Calculations on rock-salt SrO with 4 Mg for Sr in 16 formula units (one quasi-random cell, stress-free, space group P1, pseudocubic axes a ≤ b ≤ c, single domain at 0 K and fixed strain) with r2SCAN+rVV10 with PBEsol's Born charges and ε∞ (remark: this method missed its lab check) yield a mean static relative permittivity of 19.4, a static dielectric constant along a of 23.5, a static permittivity ε$_b$ of 16.6 and a static dielectric tensor component ε$_{cc}$ of 18.1.
Calculations on (Sr, W) co-doped monoclinic Hf$_{0.5}$Zr$_{0.5}$O$_2$ (P21/c) with 6.25% Sr and 6.25% W on the cation sites (fully relaxed, single Hf$_{14}$Zr$_{14}$Sr$_2$W$_2$O$_{64}$ SQS) with LDA yield a one third of the trace of the static dielectric tensor at fixed strain of 20.1, a lowest principal clamped static permittivity ε^S of 16.3, an ε$_2$^S (static, ε$_1$^S ≤ ε$_2$^S ≤ ε$_3$^S, principal values) of 21.1 and a largest principal static dielectric constant at fixed strain of 22.8.
Calculations on the 8-formula-unit perovskite BaTiO$_3$ cell containing 1 Bi and 1 Na in place of Ba atoms (single-domain Cm phase, lowest-energy configuration sampled, clamped at its stress-free lattice, 0 K, pseudocubic axes ordered a ≤ b ≤ c) with PBEsol (remark: the same calculation in r2SCAN+rVV10 missed its lab check; a very soft mode makes the permittivity uncertain along one axis; functionals give different space groups; the cell is polar, so this may be a frozen ferroelectric's response) yield a mean static relative permittivity of 260, a static dielectric constant along a of 378, a static permittivity ε$_b$ of 378 and a static dielectric tensor component ε$_{cc}$ of 22.4.